Q: What does HISS give for oxygen interstitial in a-Ga2O3 (at a site where it rests at charge 0 as a peroxide ion, with O bonded to Ga at 1.93 Å, Ga at 1.95 Å, and O bonded to Ga at 1.93 Å) (remark: a learned potential made the glass; not checked against measurements, and a related check on crystals missed; a single hole may be bound too weakly; one site in one model)?
A: The transition level below conduction band (0/-1) is 1.42 eV, the transition level below conduction band (-1/-2) is 1.84 eV, the transition level above valence band (0/-1) is 3.31 eV and the transition level above valence band (-1/-2) is 2.88 eV.